Formula  Space group  System  Functional  Volume change [%]
PbHgSe2  R-3m  at 6 GPa  PBE  -9.037
Si₇C₆Ge  R3m  at 6 GPa  rev-vdW-DF2  -4.589